Simulation summary

Q: What does RPBE//r²SCAN+rVV10 give for the etch step (*O)GeF3 + HF(g) → *OH + GeF4(g) (HF breaking the last Ge-O back bond; once the site has reacted with 2 HF; Ge in place of the reacting Si atom; the site also has a dative bond to *OH) on (101)-oriented α-cristobalite SiO₂ with 4.9 single surface silanol groups per square nanometer (1.63 nm² surface cell) (remark: r2SCAN+rVV10 missed its lab check on barriers; the reference surface relaxed to a lower form; the saddle covers only part of the step)?
A: The activation barrier (from the adsorbed state) is 1.11 eV, the transition-state energy (relative to the separated reactants) is 0.87 eV and the overall barrier (largest rise from any state to a later one, desorption included) is 1.11 eV.

Task: estimate the HSE06-D3(BJ)//r²SCAN+rVV10 result for the reaction Si-H* + HfCl4 → Si-Cl* + HfHCl3 (ligand's swap with surface hydrogen) on dimerized Si(100)-(2×1), θ(H) = 1 ML, one H on every dimer atom (1.18 nm² surface cell) (remark: not checked against measurements).
Answer: activation barrier (from the adsorbed state) 1.11 eV, transition-state energy (relative to the separated reactants) 0.46 eV, reverse barrier (from the adsorbed products) 0.23 eV and overall barrier (largest rise from any state to a later one, desorption included) 1.75 eV